First-principles data

WPt3 (space group Pmmn); r2SCAN meta-GGA; ε2 at 0.5 eV excluding the intraband (Drude) term: 37; ε2 at 0.75 eV excluding the intraband (Drude) term: 37; ε2 at 1 eV excluding the intraband (Drude) term: 32; ε2 at 1.25 eV excluding the intraband (Drude) term: 42; ε2 at 1.5 eV excluding the intraband (Drude) term: 35; ε2 at 2 eV excluding the intraband (Drude) term: 38
Ca3Ag8In (space group R3m); r2SCAN meta-GGA; ε2 at 3 eV excluding the intraband (Drude) term: 5.4; ε2 at 5 eV excluding the intraband (Drude) term: 3.4
Ru2FeSi (space group P4/mmm); r2SCAN meta-GGA; ε2 at 3 eV excluding the intraband (Drude) term: 20; ε2 at 5 eV excluding the intraband (Drude) term: 8.7
SrCaZn2Sn2 (space group P-3m1); r2SCAN meta-GGA; ε2 at 0.5 eV excluding the intraband (Drude) term: 2.0; ε2 at 0.75 eV excluding the intraband (Drude) term: 0.15; ε2 at 1 eV excluding the intraband (Drude) term: 7.0; ε2 at 1.25 eV excluding the intraband (Drude) term: 27; ε2 at 1.5 eV excluding the intraband (Drude) term: 26; ε2 at 2 eV excluding the intraband (Drude) term: 34
Y2Fe3Al (space group P63/mmc); r2SCAN meta-GGA; ε2 at 0.5 eV excluding the intraband (Drude) term: 42; ε2 at 0.75 eV excluding the intraband (Drude) term: 45; ε2 at 1 eV excluding the intraband (Drude) term: 39; ε2 at 1.25 eV excluding the intraband (Drude) term: 36; ε2 at 1.5 eV excluding the intraband (Drude) term: 32; ε2 at 2 eV excluding the intraband (Drude) term: 21
BaPt2In2 (space group I4/mmm); r2SCAN meta-GGA; ε2 at 0.5 eV excluding the intraband (Drude) term: 38; ε2 at 0.75 eV excluding the intraband (Drude) term: 38; ε2 at 1 eV excluding the intraband (Drude) term: 31; ε2 at 1.25 eV excluding the intraband (Drude) term: 19; ε2 at 1.5 eV excluding the intraband (Drude) term: 15; ε2 at 2 eV excluding the intraband (Drude) term: 8.0
RuPt (space group R-3m); r2SCAN meta-GGA; ε2 at 3 eV excluding the intraband (Drude) term: 18; ε2 at 5 eV excluding the intraband (Drude) term: 5.2
Ca2SnBi4 (space group I4/mmm); r²SCAN+rVV10; ε2 at 3 eV excluding the intraband (Drude) term: 4.8; ε2 at 5 eV excluding the intraband (Drude) term: 5.9